Calculated properties

bare monoclinic HfO2(-111), surface Hf atom (bonded to 6 O, and to C of the adsorbate; 0.9 Å below the adsorbate-free surface's top heavy atom) beside intact adsorbed ZnEt2, coverage 0.76 per nm²; PBEsol ΔSCF on r²SCAN+rVV10 geometries (remark: its lab check passed, but had no case like this; less sure for a transition metal in a compound); E_B(Hf 4f7/2) − E_B(substrate Hf 4f7/2): 0.01 eV